crystal  method  remark  result
R-3 YI3(0001) on C2/c MgGeO3(110)  r2SCAN+rVV10  -  W_sep 0.211 J/m2; minimum distance across the interface d_min 3.05 angstrom; interface dipole barrier -0.328 eV
Im-3m Li(110) on Pm-3m BaNbO3(110)  r2SCAN+rVV10  -  W_sep 1.37 J/m2; minimum distance across the interface d_min 1.81 angstrom; work function difference (Li minus BaNbO3) 0.177 eV
P63/mmc NiAs(10-11)/C2/m As2Te3(201) stack, lattice match 2  r2SCAN+rVV10  this method failed a lab check: work of separation  W_sep 0.492 J/m2
P63/mmc BN(0001)/P-3m1 Tm2O2S(0001) stack  r2SCAN+rVV10  -  W_sep 0.390 J/m2; minimum distance across the interface d_min 2.97 angstrom; interface dipole barrier -0.310 eV
I4/mcm TiSb2(101)/C2/c Cu6Sn5(001) stack  r2SCAN+rVV10  -  W_sep 1.56 J/m2; minimum distance across the interface d_min 2.52 angstrom; work function difference (TiSb2 minus Cu6Sn5) -0.201 eV
F-43m SiC(110)/P42/mnm TiO2(100) stack, lattice match 3  r2SCAN+rVV10  -  W_sep 1.78 J/m2; minimum distance across the interface d_min 1.45 angstrom; interface dipole barrier -0.409 eV
Pm-3m RuAl(100)/Fm-3m TaN(100) stack, lattice match 2  r2SCAN+rVV10  -  W_sep 5.82 J/m2; minimum distance across the interface d_min 2.12 angstrom; work function difference (RuAl minus TaN) 1.11 eV
Fm-3m ScS(100)/Fm-3m TiN(100) stack  r2SCAN+rVV10  -  W_sep 1.03 J/m2; minimum distance across the interface d_min 2.22 angstrom; work function difference (ScS minus TiN) -0.125 eV
Ni(111) on Sc2Si2O7(110)  r2SCAN+rVV10  this method failed a lab check: a work of adhesion's change between two substrates  W_sep 1.06 J/m2; Wad (capped at 2γ_metal) 1.06 J/m2; contact angle 125 deg
Pm-3m TaIr3(111)/P63/mmc Ru(0001) stack  r2SCAN+rVV10  -  W_sep 6.12 J/m2; minimum distance across the interface d_min 2.67 angstrom; work function difference (TaIr3 minus Ru) 0.351 eV
Pm-3m LaMg(111)/R-3m B13C2(0001) stack  r2SCAN+rVV10  -  W_sep 4.37 J/m2; minimum distance across the interface d_min 2.38 angstrom; work function difference (LaMg minus B13C2) -2.84 eV
Fm-3m SrO(100) on P-3m1 Hf2N2S(01-11)  r2SCAN+rVV10  -  W_sep 0.912 J/m2; minimum distance across the interface d_min 2.12 angstrom; interface dipole barrier -2.17 eV
I4/mmm Gd2BiO2(101)/Cmc21 MoP2(111) stack, lattice match 3  r2SCAN+rVV10  -  W_sep 1.19 J/m2; minimum distance across the interface d_min 1.68 angstrom; work function difference (Gd2BiO2 minus MoP2) -2.60 eV
Pm-3m TmIn3(111)/P-62m Pd2Si(0001) stack  r2SCAN+rVV10  -  W_sep 2.51 J/m2; minimum distance across the interface d_min 2.68 angstrom; work function difference (TmIn3 minus Pd2Si) -0.533 eV
Pm-3m TiRe(100)/Fm-3m TiC(100) stack  r2SCAN+rVV10  -  W_sep 6.10 J/m2; minimum distance across the interface d_min 1.99 angstrom; work function difference (TiRe minus TiC) -0.175 eV
Pnnm FeP2(010)/Fd-3m Si(110) stack, lattice match 3  r2SCAN+rVV10  -  W_sep 2.17 J/m2; minimum distance across the interface d_min 2.24 angstrom; interface dipole barrier 0.356 eV